Crystal  Space group  Case  Theory  Typical nearest-neighbor distance d(Ag–Ag) [Å]  Typical interatomic distance from silver to the closest titanium atom [Å]  Typical interatomic distance from silver to the closest silicon atom [Å]  Typical nearest-neighbor distance d(Ti–Ti) [Å]  Typical interatomic distance from titanium to the closest silicon atom [Å]  Typical nearest-neighbor distance d(Si–Si) [Å]
TiSi2 (titanium disilicide)  Fddd, orthorhombic  Ag randomly substituted for Ti, Ti-site fraction 9%, overall site fraction 2.9/100  DFT (PBEsol)  4.57  3.15  2.60  3.17  2.53  2.49